Computed values

When the (110) ordered Sc₀.₂₅In₀.₂₅Al₀.₅N surface [Imma] (4.3 Å thick) is calculated with PBEsol, the surface energy γ is 1.08 J/m2.